First-principles data

crystal; symmetry; system; functional; remark; result
4H-SiC; P63mc; Cl on C's site next to a vacancy of C, on the hexagonal site of C and the hexagonal site of C, net spin 1 μB at charge 0 and 0 μB at charge -1; DD-r2SCAN + one-dimensional multiphonon theory with HSE06 coupling; such values missed their lab check badly, and real capture can be far faster; direct multiphonon capture cross-section at 300 K (electron capture at charge 0) 1.7e-14 cm²
wurtzite GaN; P63mc; Sc on Ga's site next to a vacancy of N, net spin 0 μB at charge +3 and 1 μB at charge +2, in a metastable form at charge +3; HSE06 + one-dimensional multiphonon theory; "the pair isn't bound at some charges; the repulsion is overstated; such values missed their lab check badly, and real capture can be far faster"; "direct multiphonon capture cross-section at 300 K (hole capture at charge +2) 8.8e-21 cm²; direct multiphonon capture cross-section at 150 K (hole capture at charge +2) 4.9e-23 cm²; direct multiphonon capture cross-section at 450 K (hole capture at charge +2) 8.4e-20 cm²; direct multiphonon capture coefficient at 300 K (hole capture at charge +2) 8.9e-14 cm³/s; activation energy of the capture cross-section near 300 K (hole capture at charge +2) 0.16 eV"
baddeleyite-type hafnium dioxide; -; pair made of a lanthanum-for-hafnium substitution and the hydrogen interstitial, M_tot = 1 μ_B at q = -1, M_tot = 0 μ_B at q = -2, metastable state at q = -1; HSE06 + one-dimensional multiphonon theory; "one charge is never the lowest (negative U); the host also self-traps holes; other routes probably dominate; near or past the s-wave limit, so it only shows fast capture; depends on where the coupling is taken; such values missed their lab check badly, and real capture can be far faster"; "direct multiphonon capture cross-section at 300 K (hole capture at charge -2) 5.3e-16 cm²; direct multiphonon capture cross-section at 150 K (hole capture at charge -2) 4e-16 cm²; direct multiphonon capture cross-section at 450 K (hole capture at charge -2) 9.4e-16 cm²; direct multiphonon capture coefficient at 300 K (hole capture at charge -2) 3.5e-09 cm³/s; activation energy of the capture cross-section near 300 K (hole capture at charge -2) 0.03 eV"
β-Si3N4; P63/m; Ge on N's site, on the N site with 3 Si neighbours at a mean 1.73 Å, net spin 1 μB at charge 0 and 0 μB at charge -1, in a metastable form at charge -1; r2SCAN + one-dimensional multiphonon theory with HSE06 coupling; "one charge is never the lowest (negative U); depends on where the coupling is taken; such values missed their lab check badly, and real capture can be far faster"; direct multiphonon capture cross-section at 300 K (electron capture at charge 0) 2.2e-18 cm²